## (112̄)-oriented monoclinic Cu₃ZnTe₄ surface (space group Cm, monoclinic)
r²SCAN+rVV10 results
surface energy: 0.53 J/m2

## Li5BO4 (space group Pbca), (101) surface
DFT-r2SCAN results
surface energy: 0.82 J/m2

## (110)-oriented tetragonal Mn₄Pd₃Pt surface (space group I4/mmm, tetragonal)
DFT-r2SCAN results
surface energy: 1.83 J/m2

## (110)-oriented cubic ScZrFe₄ surface (space group F4̄3m, cubic)
DFT-r2SCAN results
surface energy: 2.38 J/m2

## Hf10MnSb5 (space group I422), (100) surface
DFT-r2SCAN results
surface energy: 1.47 J/m2

## (110)-oriented tetragonal lithium metagallate surface (space group I4̄2d, tetragonal)
r²SCAN+rVV10 results
surface energy: 1.59 J/m2

## (011̄5)-oriented rhombohedral SrMgZr₂N₄ surface (space group R3̄m, rhombohedral)
DFT-r2SCAN results
surface energy: 1.14 J/m2

## (100)-oriented monoclinic NaCa₂YFe₂Nb₂O₁₂ surface (space group Cc, monoclinic)
DFT-r2SCAN results
surface energy: 1.20 J/m2

## ScZn2 (space group P63/mmc), (20-21) surface
DFT-r2SCAN results
surface energy: 1.43 J/m2

## (011)-oriented orthorhombic TiMnCo₄Ge₂ surface (space group Amm2, orthorhombic)
DFT-r2SCAN results
surface energy: 1.75 J/m2

## V2Mn3C3 (space group C2/m), (10-2) surface
DFT-r2SCAN results
surface energy: 1.57 J/m2

## (101)-oriented ramsdellite manganese(IV) oxide surface (space group Pnma, orthorhombic)
r²SCAN+U results
surface energy: 1.00 J/m2

## orthorhombic Mg₂(CH₂O₂N)(BO₃) (space group Ama2, orthorhombic), (010) facet
DFT-r2SCAN results
surface energy: 0.53 J/m2

## (001)-oriented tetragonal Rh₃CuAl₄ surface (space group P4/mmm, tetragonal), another cut
DFT-r2SCAN results
surface energy: 1.96 J/m2

## Mn4ZnGa3 (space group P4/mmm), (101) surface
DFT-r2SCAN results
surface energy: 1.44 J/m2

## (213̄1)-oriented hexagonal Th₃Fe₁₄Be surface (space group P6̄2m, hexagonal)
DFT-r2SCAN results
surface energy: 2.01 J/m2

## Pb2HfO4 (space group Pbam), (110) surface
r²SCAN+rVV10 results
surface energy: 0.48 J/m2

## GaTiTaO6 (space group P-421m), (110) surface
DFT-r2SCAN results
surface energy: 0.87 J/m2

## hexagonal FeInO3 (space group P63/mmc), (10-10) surface
r²SCAN+U results
surface energy: 1.17 J/m2

## (110)-oriented tetragonal trisilicon tetranitride surface (space group I4̄2m, tetragonal)
DFT-r2SCAN results
surface energy: 1.87 J/m2
measured: Si3N4 (phase not stated): mean surface energy = 1.8 J/m² (clean powder)

## (100)-oriented orthorhombic Na₃Ni₇Al₆O₂₄ surface (space group Amm2, orthorhombic)
DFT-r2SCAN results
surface energy: 0.47 J/m2

## (100)-oriented orthorhombic CdBeSe₂ surface (space group Pna2₁, orthorhombic)
DFT-r2SCAN results
surface energy: 0.38 J/m2

## NaFeO2 (space group P41212), (001) surface
DFT-r2SCAN results
surface energy: 1.21 J/m2

## InF3 (space group R-3c), (02-21) surface
DFT-r2SCAN results
surface energy: 0.78 J/m2